Simulation summary

crystal & symmetry & case & theory & remark & result \\
\hline
single S atom inserted into amorphous Ti$_{42}$Si$_8$N$_{50}$ & - & over-barrier hopping only, averaged over simulation cells & r2SCAN + harmonic transition-state theory & not checked against measurements; the glass itself settled at a site, which makes this unsure; a most stable site has a host atom moved to another place, and a lower one may have been missed; mostly host atoms move at a saddle, so the prefactor is poor; a cell of the glass isn't fully settled; the settled glass's own saddles weren't calculated, which makes the barrier unsure; a site's energy may be too low, if the glass itself settled; for H in metallic glasses such barriers are mostly above the measured ones; a learned potential made the glass; may be off by several orders of magnitude & decadic logarithm of the 25 °C diffusion constant in m²/s -71.3; decadic logarithm of the 100 °C diffusion constant in m²/s -58.3; decadic logarithm of the 400 °C diffusion constant in m²/s -35.3 \\
ruthenium(IV) oxide (RuO$_2$) & #136 & argon diffusing interstitially, along the slowest direction, in the (001) plane & PBEsol + harmonic transition-state theory on rescaled r2SCAN geometries and vibrations & not checked against measurements; run without spin, though r2SCAN would give the crystal moments; the small cell strains the interstitial, raising its energy; most of the impurity would be trapped at vacancies, so a measured diffusivity would be lower; reaching this path from the most stable site may cost more & common logarithm of the diffusion constant in m² s⁻¹ at 100 °C -26.2; common logarithm of the diffusion constant in m² s⁻¹ at 400 °C -17.7; common logarithm of the diffusion constant in m² s⁻¹ at 800 °C -13.7; diffusion E$_a$ (local Arrhenius slope, 400 °C) 1.41 eV; log10 D$_0$ (D$_0$ in m²/s, T = 400 °C) -7.1 \\
cobalt disilicide (CoSi$_2$) & #225 & argon diffusing interstitially, host Co pushed off its site and replaced by Ar in the relaxed initial state & PBEsol + harmonic transition-state theory on rescaled r2SCAN geometries and vibrations & not checked against measurements; the small cell strains the saddle, raising its energy; one saddle of the network is mostly a move of host atoms, with an assumed prefactor; an unconverged hop may be higher; a lower path may have been missed & common logarithm of the diffusion constant in m² s⁻¹ at 100 °C -45.6; common logarithm of the diffusion constant in m² s⁻¹ at 400 °C -28.2; common logarithm of the diffusion constant in m² s⁻¹ at 800 °C -20.1; diffusion E$_a$ (local Arrhenius slope, 400 °C) 2.90 eV; log10 D$_0$ (D$_0$ in m²/s, T = 400 °C) -6.6 \\